Computed values

Calculations on CH₃NH* → CH₃* + NH* on Mo(111) with RPBE//rev-vdW-DF2 (remark: not checked against measurements) yield a reaction energy (each species adsorbed separately) of -0.29 eV. With rev-vdW-DF2//r2SCAN+rVV10, we obtain for NH₂ on an initially clean (101̄0) surface of AlN (molecular adsorbate, areal density 1.08 nm⁻²) (remark: not checked against measurements) an adsorption energy (negative if bound) of -2.71 eV. With DFT-PBEsol, we obtain for C15 Au₂Pb (r2SCAN-relaxed structure) a product ρλ of resistivity and mean free path (constant mean free path) of 41.4 ×10⁻¹⁶ Ω m². With CCSD(T)//ωB97X-D3(BJ), we obtain for electron-impact dissociative attachment of CuCl(C₂H₄) gas forming Cu(C₂H₄) and Cl⁻ (remark: not checked against measurements) a thermochemical threshold energy at 0 K of 1.75 eV.